Calculated properties

crystal	space group	case	method	distance from the Te atom to its nearest neighbour, Se (charge +2) [Å]	displacement of the Te atom from the lattice site (charge +2) [Å]
MgZnSe2	P-4m2, #115	tellurium at the selenium position (TeSe), alloy with ordered site occupancies	DD-RSH-CAM	2.60	0.72